According to r2SCAN+rVV10, a B atom (bonded to 3 F, and to O of the surface) of intact adsorbed BF3 on Si(100)-(2×1), with one OH and one H on each dimer, and every OH on the same side of the row (coverage 0.85 per nm²) has a length of the shortest boron–fluorine bond of 1.35 angstrom, a max. B-F bond distance of 1.39 angstrom, a length of the B-O bond to the substrate of 1.60 angstrom and a vertical distance above the highest heavy atom of the adsorbate-free surface of 0.8 angstrom.
At the r2SCAN+rVV10 level, a B atom (bonded to 3 F, and to O of the surface) of intact adsorbed BF3 on Mo(110) with half a monolayer of O adsorbed at three-fold hollows in a (2×1) pattern (coverage 0.89 per nm²) shows a length of the shortest boron–fluorine bond of 1.34 angstrom, a max. B-F bond distance of 1.49 angstrom, a length of the B-O bond to the substrate of 1.54 angstrom and a vertical distance above the highest heavy atom of the adsorbate-free surface of 1.5 angstrom.